First-principles data

## Al2Ir (No. 189), (10-10)-oriented surface, 18.4-Å-thick slab
HISS results
work function φ: 4.86 eV

## TiAu4 (I4/m), (100) surface, 12.9 Å film
r2SCAN meta-GGA results
surface energy σ: 1.65 J/m²